Simulation summary

gaseous BH2(SiH3), name: (silyl)borane | ωB97M-V//ωB97X-D3(BJ) | B 2p share of the orbital emptied by vertical ionization: 34 % | Si 3p share of the orbital emptied by vertical ionization: 33 % | H 1s share of the orbital emptied by vertical ionization: 25 % | share of the orbital emptied by vertical ionization that lies outside the free atoms' occupied shells: 7 % | root-mean-square radius of the orbital emptied by vertical ionization: 1.6 Å